formula; space group; theory; result
Li4RaAs2; R-3m; r²SCAN; "electron mass (in the ab plane) 0.46 m_e; electron mass (along c) 0.33 m_e"
C5H3NO5; C2/c; r2SCAN+rVV10; "electron mass (along b) 4.8 m_e; electron mass (at 7° from c) 29 m_e"
SrCuPuS3; Cmcm; r²SCAN; "electron mass (along c) 2.1 m_e; electron mass (along a) 8.7 m_e"
15R-barium manganite; -; r2SCAN+U; electron mass (in the ab plane) 3.8 m_e
NaScAt4; P2/m; r2SCAN+rVV10; electron mass (along b) 0.39 m_e
LiScHfO4; Imma; r²SCAN; "electron mass (along b) 0.83 m_e; electron mass (along a) 0.86 m_e; electron mass (along c) 0.88 m_e"
C3H4CuN3S; P21/c; r2SCAN+rVV10; "electron mass (along b) 1.9 m_e; electron mass (at 8° from the normal to the bc plane) 2.6 m_e; electron mass (at 8° from c) 2.9 m_e"
BaSb2O6 (barium antimonate); P-31m; r²SCAN; "electron mass (in the ab plane) 0.40 m_e; electron mass (along c) 0.61 m_e"
Rb2Eu2BiSb; P4mm; r2SCAN+rVV10; "electron mass (in the ab plane) 1.0 m_e; electron mass (along c) 0.65 m_e"
RbZnIn2Br5; I4/mcm; r2SCAN+rVV10; "electron mass (in the ab plane) 0.48 m_e; electron mass (along c) 1.8 m_e"
K3NaU3S8; R-3m; r2SCAN+rVV10; electron mass (in the ab plane) 3.0 m_e
C10H5F3N4S; P-1; r2SCAN+rVV10; "electron mass (at 21° from [101]) 2.6 m_e; electron mass (at 3° from [10−1]) 3.9 m_e; electron mass (at 4° from the normal to the ac plane) 34 m_e"